Calculated properties

LMBJ predicts that hexagonal SrPtO₃ (P6₃mc) has a hole mass (harmonic mean over directions) of 2.610 m_e.

HSE06 gives tetragonal Zr₂TiAu (P4/mmm) ((100) biaxial strain, ε = +0.8%) (remark: without LO-TO splitting) a top optical phonon of 237 cm-1.